Simulation summary

At the DD-PBE0 level, trigonal Al$_{6}$Se$_{5}$S (P3m1) shows a calculated VBM–CBM gap of 2.19 eV.
According to evGW0@r2SCAN, tetragonal Li$_{2}$MnCl$_{4}$ (I-4) has a calculated VBM–CBM gap of 7.18 eV.
According to LC-ωPBE, rhombohedral CaTiH$_{6}$ (R-3) has a calculated VBM–CBM gap of 5.16 eV.
According to vdW-DF-cx, tetragonal Na$_{2}$MnSnTe$_{4}$ (P-4) has a calculated VBM–CBM gap of 0.48 eV.
According to hybrid DFT (HSE06), MgCoAu2B (P4/mmm) (on the lattice of MgCoCu2B) has a calculated VBM–CBM gap of 0.00 eV.
According to DD-r2SCANH, tetragonal perovskite strontium hafnium oxide (pressurized to 3 GPa) has a calculated VBM–CBM gap of 6.63 eV. Experimentally, SrHfO3 (cubic perovskite, Pm-3m) at ambient pressure has a band gap of 6.1 eV.
At the hybrid DFT (HSE06) level, Os4Rh5 (I4/mmm) (on the lattice of Os4Pt5) shows a calculated VBM–CBM gap of 0.00 eV.
At the HSE03 level, Gd2TaNbO8 (P2) shows a calculated VBM–CBM gap of 4.81 eV.
According to DD-r2SCANH, monoclinic K$_{2}$RuO$_{2}$F$_{4}$ (C2/m) has a calculated VBM–CBM gap of 5.60 eV.
According to optB86b-vdW, triclinic PCl$_{2}$ (P-1) has a calculated VBM–CBM gap of 2.31 eV.
According to optB88-vdW, D022 VPt3 (I4/mmm) has a calculated VBM–CBM gap of 0.00 eV.
At the DFT (PBEsol) level, monoclinic Pd$_{4}$AuCuSn$_{4}$ (Pm) (+3.6% strain applied along the [010] axis) shows a calculated VBM–CBM gap of 0.00 eV.
At the B1WC level, rhombohedral SrFeBi$_{2}$O$_{6}$ (R3) (uniaxially strained by +3% along [0001], zero transverse strain) (remark: doubtful: the step to a band edge, which was taken from another method's bands, may not hold here) shows a calculated VBM–CBM gap of 0.51 eV.
According to DFT (PBEsol), cubic Li$_{3}$BiO$_{4}$ (I-43m) has a calculated VBM–CBM gap of 1.15 eV.
According to hybrid DFT (HSE06), Mg4RhHg2Ag (R-3m) has a calculated VBM–CBM gap of 0.00 eV.
At the BEEF-vdW level, rhombohedral In$_{7}$As$_{3}$Bi$_{4}$ (R3m) shows a calculated VBM–CBM gap of 0.00 eV.
At the HSE06+D3 level, monoclinic Al$_{2}$SeS (Cm) shows a calculated VBM–CBM gap of 2.29 eV.
According to hybrid DFT (HSE06), monoclinic Ba$_{2}$Ag$_{2}$Te$_{2}$Se (C2/m) has a calculated VBM–CBM gap of 2.01 eV.
According to DFT (PBEsol), orthorhombic In$_{2}$Al$_{2}$NAs$_{3}$ (Pmm2) (uniaxially strained by +2% along [001], zero transverse strain) has a calculated VBM–CBM gap of 0.00 eV.
According to hybrid DFT (HSE06), rhombohedral SrBi$_{2}$TiO$_{6}$ (R3) has a calculated VBM–CBM gap of 4.05 eV.
At the DFT (LDA) level, orthorhombic CuBiO$_{2}$ (Pma2) shows a calculated VBM–CBM gap of 0.95 eV.
According to hybrid DFT (HSE06), KNaAl2Ge2 (P4mm) (at 8 GPa) has a calculated VBM–CBM gap of 0.00 eV.
At the r2SCAN+rVV10 level, trigonal Nb$_{3}$MoSe$_{2}$Te$_{6}$ (P3m1) shows a calculated VBM–CBM gap of 0.00 eV.
According to DFT (LDA), tetragonal CoPt$_{5}$ (P4/mmm) has a calculated VBM–CBM gap of 0.00 eV.
According to DFT (PBEsol), monoclinic MoWCoAl$_{6}$ (P2) has a calculated VBM–CBM gap of 0.00 eV.
At the HSEsol level, monoclinic MnSbS$_{2}$Br (C2/m) (under biaxial strain of -3% in the (001) plane, other dimensions fixed) shows a calculated VBM–CBM gap of 2.05 eV.
At the PBEsol+SOC level, orthorhombic MgVO$_{3}$ (Cmcm) shows a calculated VBM–CBM gap of 0.89 eV.
At the rMS-RPBEl level, Ca3Ag2Sn (P4/mmm) (on the lattice of Ca3Ag2Ga) shows a calculated VBM–CBM gap of 0.00 eV.
According to r2SCAN+rVV10, triclinic Ru$_{2}$As$_{2}$TeSe (P-1) (constrained to the Fe$_{2}$As$_{2}$TeSe lattice) has a calculated VBM–CBM gap of 1.11 eV.
According to hybrid DFT (HSE06), trigonal BaMgAg$_{2}$V$_{2}$O$_{8}$ (P-3) (+1.6% strain applied along the [0001] axis) has a calculated VBM–CBM gap of 4.34 eV.
According to HSE06+D3, trigonal WMo$_{2}$Se$_{4}$Te$_{2}$ (P3m1) (+1.2% strain applied along the [11-20] axis) has a calculated VBM–CBM gap of 0.83 eV.
According to hybrid DFT (HSE06), trigonal Gd$_{2}$CN$_{2}$O$_{2}$ (P-3m1) has a calculated VBM–CBM gap of 4.99 eV.